Simulation summary

[r²SCAN+SOC] YCuZn in P-62m, (10-10) surface, 18.3 Å film (remark: doubtful: it includes the strain energy of another functional's geometry): surface formation energy = 1.6 J/m^2
[LDA] Hf6CN in P312, No. 149: density of electronic states g(E) within roughly 0.4 eV on either side of the Fermi level = 0.718 states/eV per atom
[r2SCAN] trigonal Fe3B7O13Cl boracite, neutral point defect V_B (site 3 of 3), 48-atom host supercell: average outward breathing displacement of the defect's nearest neighbours = 0.251 Å, greatest distance moved by any host atom = 0.279 Å
[r²SCAN+rVV10] Mg2Rh2Al intermetallic in P4/mbm, No. 127, (100)-oriented surface, thickness t = 9.4 Å: work function = 3.8 eV
[HSE06] ZrSn2PtSe8 in C2 (remark: doubtful: it includes the strain energy of another functional's geometry): formation energy = -0.7 eV atom⁻¹
[mBEEF] Ti3Pt in Pm-3n, Re substituting for Ti, 1 in 24: density of electronic states g(E) within roughly 0.4 eV on either side of the Fermi level = 1.081 states/eV per atom
[PBEsol] indium aluminum phosphide (In3Al5P8) in R3m, No. 160, point defect Ni_Al (site 4 of 5), 1/20 substitution (remark: doubtful: the moment doesn't fit the electron count, so bands are partly filled on this k-mesh): calculated largest spacing between adjacent energy levels near the Fermi level = 0.860 eV, calculated energy gap between occupied and unoccupied states = 0.000 eV
[MGGAC] full-Heusler MgPd2Sb: density of electronic states g(E) within roughly 0.2 eV on either side of the Fermi level = 0.302 states/eV per atom, average electron speed at the Fermi level = 8.589 10⁵ m/s